Within TM, the (0001) surface of trigonal intermetallic Rh2Pt (P-3m1, No. 164) (19.9 Å film) is found to have a surface energy of 2.82 J/m².
tetragonal intermetallic NbVMn2 (P4/mmm, No. 123) was studied in SevenNet-0 (machine-learned potential), where its shear modulus (Hill average) equals 19.75 GPa, its Young's modulus (Hill average) equals 57.47 GPa, its elastic constant C11 equals 314.2 GPa, its elastic constant C12 equals 144.2 GPa, its elastic constant C13 equals 170.4 GPa and its elastic constant C33 equals 331.4 GPa.
Ga substituting for Cd in CdZnO2 (Pna21) (1 in 8) was studied in HSE06, where its theoretical widest gap near the Fermi level equals 1.481 eV and its theoretical gap between filled and empty levels equals 0.000 eV.
Within PBEsol, orthorhombic SnSi3CGe3 (Amm2, No. 38) is found to have a density of states within about 0.4 eV of the Fermi level of 0.266 states/eV per atom.
Within MVS, hexagonal yttrium manganese carbide (YMnC2) (P63/mmc, No. 194) is found to have a density of states within about 0.4 eV of the Fermi level of 0.319 states/eV per atom, a spin polarisation near the Fermi level of 2.01 % and a largest spin moment on one atom of 3.283 μB.
Within PBEsol, a neutral molybdenum vacancy (VMo) (next to 8 Nb) in trigonal intermetallic Nb4Mo5 (P-3m1, No. 164) (36-atom cell, Nb-rich) is found to have a formation energy of 2.90 eV.
cubic intermetallic Nb3Ni (Pm-3n, No. 223) was studied in rMS-RPBEl, where its density of states within about 0.4 eV of the Fermi level equals 1.127 states/eV per atom.
Within r2SCAN+SOC, a chlorine atom occupying a selenium lattice site (ClSe) (next to 2 Mo and 1 Sn) in a sheet of tin molybdenum selenide (SnMoSe4) (1 in 24) (remark: doubtful: it includes the strain energy of another functional's geometry) is found to have a substitution energy of -0.91 eV.
Within PBEsol, a neutral iron vacancy (VFe) (site 4 of 4) in rhombohedral intermetallic Fe7Ni (R-3m, No. 166) (32-atom cell) is found to have a mean outward shift of the defect site's first shell of neighbours of -0.075 Å and a largest shift of a host atom of 0.083 Å.
trigonal Hf2TeS3 (P-3m1, No. 164) was studied in r2SCAN+D3(BJ), where its formation energy equals -1.65 eV per atom.
The (11-20) surface of hexagonal intermetallic Ba4IrCuZn2 (P-6m2, No. 187) (8.9 Å film) was studied in PBEsol, where its theoretical band gap equals 0.00 eV.
A neutral zinc vacancy (VZn) in monoclinic intermetallic Zr6FeZn (C2/m, No. 12) (32-atom cell) was studied in PBEsol, where its density of states within about 0.4 eV of the Fermi level equals 0.992 states/eV per atom, its spin polarisation near the Fermi level equals 0.21 %, its net spin moment of the cell equals 1.003 μB and its largest spin moment on one atom equals 0.424 μB.
orthorhombic barium strontium sulfide (Ba2SrS3) (Immm, No. 71) was studied in PET-MAD-S 1.6 (machine-learned potential), where its lowest optical phonon at the zone centre (negative if imaginary) equals 79.94 cm⁻¹.
Within r2SCAN, trigonal intermetallic Ba2SrAg6 (P-31m, No. 162) is found to have a lattice constant a of 8.372 Å and a lattice constant c of 4.253 Å.
The (010) surface of orthorhombic intermetallic Ti2Ru (Cmcm, No. 63) (13.2 Å film) was studied in r2SCAN+SOC, where its theoretical band gap equals 0.00 eV.
The (100) surface of tetragonal Ga5As4Sb (I-4, No. 82) (9.1 Å film) was studied in HSE06, where its ionization potential equals 4.88 eV.